With r2SCAN, we obtain for V7Pt (Im-3m) a resistivity at 300 K of 22.4 μΩ cm.

Calculations on LaRu2RhB2 (Cmmm) with PBEsol yield a resistivity at 300 K of 28.8 μΩ cm.

With PBEsol, we obtain for Ti2TaAu (Ama2) a resistivity at 300 K of 37.3 μΩ cm.

With r2SCAN, we obtain for CaPt2B2C (I4/mmm) a resistivity at 300 K of 16.5 μΩ cm.

Calculations on IrSi2 (Fm-3m) with r2SCAN yield a resistivity at 300 K of 16.7 μΩ cm.

With r2SCAN, we obtain for TaWMo2P4 (Amm2) a resistivity at 300 K of 22.2 μΩ cm.

With PBEsol, we obtain for Ti2Rh6B (Fm-3m) a resistivity at 300 K of 16.1 μΩ cm.

With PBEsol, we obtain for Li2PtIn (F-43m) a resistivity at 300 K of 8.9 μΩ cm.